Simulation summary

According to LAK + Landauer transport, Ta substituted on the Cu site at the (211) twin boundary in CuAl$_2$ (θ phase) (solute concentration per unit boundary area: 2.71 nm⁻²) (remark: the same calculation in r2SCAN missed its lab check on pure metals' clean boundaries; may include another fault beside the boundary; a lower, rearranged form isn't counted; the solute changed the boundary's structure; may not be converged) has a ΔRA relative to the clean boundary of 0.261 fΩ m², an area-normalized resistance of 1.21 fΩ m², a mean electron reflectivity of 53.0 % and a G/A (Landauer) of 0.4383 ×10¹⁵ S/m².
According to r²SCAN+rVV10, substitutionally As-doped HfS$_2$ (P-3m1, 5.56% of S sites, 1.7×10²¹ cm⁻³) (layered bulk, q = 0 dopants in a periodic supercell, cell fixed at the host r2SCAN+rVV10 lattice, dopant site 3m) (remark: not checked against measurements) has an average As nearest-neighbor distance of 2.663 Å, an As displacement from the substitutional site of 0.20 Å and an average nearest-neighbor distance of the replaced atom in the undoped crystal of 2.539 Å.
According to DFT (r2SCAN), a Zn atom (bonded to 4 O; 3.74 Å from the defect) at an O vacancy holding one H (charge +1; as H on metal; the missing O was bonded to 1 In and 2 Zn; nearest metals Zn at 1.7 Å, Zn at 1.9 Å, In at 2.2 Å, Zn at 3.3 Å and Zn at 3.5 Å) in non-crystalline In-Zn oxide of metal composition In:Zn = 1:1 (remark: not checked against measurements; a learned potential made the glass; without the cell's charged background, about 0.2 eV higher per unit of positive charge; with the core hole its sign may differ) has a ΔE$_B$(Zn 1s, initial state) with respect to the pristine-film Zn average of 0.02 eV and a defect-induced initial-state shift in the Zn 1s binding energy of the same atom of -0.05 eV.
At the ωB97X-D3(BJ) level, the transition state for the gas-phase protolysis reaction SiH$_3$N(CH$_3$)$_2$ + CH$_3$SH → SiH$_3$SCH$_3$ + HN(CH$_3$)$_2$ (reaction path with spin multiplicity 1) shows a H-N distance (forming bond) of 1.18 Å and a Mayer bond index for the forming H-N bond of 0.54.
According to LAK on r²SCAN geometries, an O atom (bonded to 2 In and 1 Ga; 2.20 Å from the defect) at an O vacancy holding one H (charge -1; as H on metal; the missing O was bonded to 1 In and 2 Ga; nearest metals Ga at 2.0 Å, Ga at 2.2 Å, In at 2.3 Å, In at 2.8 Å and In at 3.5 Å) in non-crystalline In-Ga oxide of metal composition In:Ga = 1:1 (remark: such values missed their lab check; a learned potential made the glass; metals trap two of the electrons, and in HSE06 such forms are almost never as stable as charge +1; includes a lasting rearrangement of the glass) has a ¹⁷O quadrupole coupling C_Q (eQV_zz/h) of 4.30 MHz.
At the r²SCAN on HSE06 geometries level, a hafnium–nitrogen defect pair (HfY–NO) in cubic yttria (charge -1, spin 1/2, on the Y site with 6 O at a mean 2.28 Å, about C1 symmetry, nucleus: Y with 6 O at 2.24 to 2.38 Å, 3.81 Å from the atom with the most spin) (remark: hardly checked against measurements for such a metal; the orbital term is left out, and may be large; the isotropic part lacks core polarization) shows an A$_{iso}$(⁸⁹Y) of -18.4 MHz and an anisotropic ⁸⁹Y hyperfine parameter b (A∥ = a + 2b) of -2.72 MHz.
According to binary-encounter-Bethe (BEB) theory on G0W0 levels//ωB97X-D3(BJ), gaseous OsS2 (name: osmium disulfide) (remark: not checked against measurements) has a total ionisation cross section σ$_{ion}$ for 70 eV electrons of 13.8 Å², a total ionisation cross section σ$_{ion}$ for 100 eV electrons of 13.0 Å², a total ionisation cross section σ$_{ion}$ for 200 eV electrons of 9.93 Å², a total ionisation cross section σ$_{ion}$ for 500 eV electrons of 5.66 Å² and a total ionisation cross section σ$_{ion}$ for 1000 eV electrons of 3.39 Å².
At the HSE06-D3//r²SCAN+rVV10 level, OH adsorbed on AlN(10$\bar{1}$0) carrying a single NH$_2$ on every top-layer Al and a single H on every top-layer N (undissociated, 1.08 molecules/nm²) (remark: not checked against measurements) shows an E$_{ads}$ (negative for stable adsorption) of -0.75 eV.
At the harmonic transition-state theory on RPBE//rev-vdW-DF2 level, the reaction SiH3CH3* → CH3* + SiH3* on Ru/Si-terminated CsCl-type RuSi(110) precovered with 3.1 PF3 per nm² (surface cell area 0.97 nm²) (remark: it may split as it lands; the surface itself rearranges) shows a log10(k$_1$/s⁻¹), forward step, T = 200 °C of -2.7, a log10(k$_1$/s⁻¹), forward step, T = 300 °C of 0.0 and a log10(k$_1$/s⁻¹), forward step, T = 400 °C of 1.9.
At the PBEsol on HSE06 geometries level, Mg on Hf's site next to a vacancy of O in HfO2 in Pca21 (charge +1, spin 1/2, on the O site with 3 Hf at a mean 2.10 Å, about C1 symmetry, nucleus: Hf with 7 O at 2.09 to 2.21 Å, 2.14 Å from the atom with the most spin) (remark: this charge is never the stable one; the electron may be partly the host's own) shows a net unpaired spin inside the atomic Voronoi polyhedron of -0.010 electrons.
According to PBEsol on HSE06 geometries, a zinc–vacancy defect pair (ZnGa–VGa) in hexagonal gallium(III) nitride (defect charge -1, electron spin 3/2, point symmetry ~C1) has a net unpaired spin on all gallium atoms combined of 0.02 electrons, a net unpaired spin on all nitrogen atoms combined of 2.96 electrons and a net unpaired spin on all zinc atoms combined of 0.02 electrons.
According to r²SCAN+rVV10 with HSE06 band edges, a rhodium-for-magnesium substitution (RhMg) in tetragonal ordered Mg$_{0.5}$Zn$_{0.5}$Se in P$\bar{4}$m2 (ordered structure, atoms exchanged with the bulk elements) (remark: not checked against measurements) has an E$_{form}$ (E$_F$ at midgap) of 3.77 eV and a most stable charge state with the Fermi level at midgap of 0.00 e.
According to DFT-LDA, a monolayer of GaInTe$_3$ adopting the α-In$_2$Se$_3$ structure, layer sequence Te–In–Te–Ga–Te from top to bottom (top-tetrahedral reversed form strained to the lattice of the bottom-tetrahedral polar form) (remark: not checked against measurements; the reversed form is unstable) has an electrostatic potential jump across the slab, top minus bottom vacuum of 0.762 V.
At the PBE0-D3(BJ)/SMD//B3LYP-D4 level, the Ge-Ge bond-breaking step in germanium etching by aqueous F⁻ (cluster model Ge(GeH$_3$)(OH)$_2$-GeH$_3$) (4 additional explicit water molecules, 1 M etchant, associative mechanism) (remark: this method missed its lab check; the change with temperature is unreliable; ωB97M-V's barriers for Ge and SiGe are far above those from measured etch rates) shows a log10 of the pseudo-first-order Eyring rate constant per bond in s⁻¹ at 80 °C and 1 mol/L etchant of -4.6.
According to HSE06//r²SCAN+rVV10, the reaction 1/2 S2(g) → S(surface) on initially bare 4H-SiC(11-20), after adsorbing 0.9 S per nm² (1.07 nm² cell) (remark: r2SCAN+rVV10 missed its lab check on metals) has a mean energy change of the reaction on going from zero to this coverage of -1.96 eV.
At the HISS level, H interstitial near the Si(001) interface with Al$_2$O$_3$ (0.0 Å into the amorphous Al2O3 from interface 2, the lower (001) face of Si against Al2O3, bonded to 1 Si at charge +1, bonded to 1 Si at charge -1) (remark: one site in one model; a metastable level in HSE06; its rebonding leaves an atom further out short of a bond; the same calculation in HSE06 missed its lab check) shows a thermodynamic transition level ε(+1/0) relative to the Si valence band maximum of 1.15 eV.